Computed values

| Compound | Symmetry | Functional | Result |
|---|---|---|---|
| MnVF5 | C2/c | r²SCAN+U | pressure derivative of the band gap -11.6 meV/GPa; calculated hydrostatic deformation potential of the gap (dE_g/dlnV) 1.01 eV; calculated direct-gap volume deformation potential a_V 1.00 eV; relative change in magnetic moment per unit volumetric strain, (dM/M)/(dV/V) 0.02; bulk modulus (K) 86.8 GPa |
| wolframite-type nickel molybdate | - | r²SCAN+U | pressure derivative of the band gap -9.6 meV/GPa; calculated hydrostatic deformation potential of the gap (dE_g/dlnV) 1.58 eV; calculated direct-gap volume deformation potential a_V 0.95 eV; relative change in magnetic moment per unit volumetric strain, (dM/M)/(dV/V) 0.13; bulk modulus (K) 165 GPa |
| C2H8AgN2O4Re | P-1 | r²SCAN+rVV10 | pressure derivative of the band gap -105 meV/GPa; calculated hydrostatic deformation potential of the gap (dE_g/dlnV) 2.24 eV; calculated direct-gap volume deformation potential a_V 2.24 eV; bulk modulus (K) 21.2 GPa |
| CuCa2O2Br2 | I4/mmm | r²SCAN+rVV10 | pressure derivative of the band gap 3.3 meV/GPa; calculated hydrostatic deformation potential of the gap (dE_g/dlnV) -0.09 eV; calculated direct-gap volume deformation potential a_V 0.37 eV; relative change in magnetic moment per unit volumetric strain, (dM/M)/(dV/V) 0.06; bulk modulus (K) 28.4 GPa |